At the r²SCAN+rVV10 level, the added Ni atom (originally bonded to 4 Cl) carrying 1 PEt3 on NiCl2(10-14) carrying one additional NiCl2 formula unit (1.44 nm² cell) (remark: another spin state is close in energy) shows a Bader charge on Ni of 0.90 e, a total net charge on the ligands (Bader) of 0.38 e, an outward shift of the Ni atom of 0.76 Å, a shortest nickel–surface bond length of 2.21 Å and a number of remaining Ni–surface bonds of 3.